Ir(111) (clean), band of the antisymmetric Pt-C stretch of CH3 bonded to Pt (one mode per cell) at the reacting site after the step Pt(MeCp)Me3 → Pt(MeCp)Me2* + Me*, slab model with a cell area of 1.0 nm² | rev-vdW-DF2 (remark: such values missed their lab check in r2SCAN+rVV10; other bonds also changed, which the equation doesn't show; the product may have lower forms) | harmonic normal-mode frequency 489 cm-1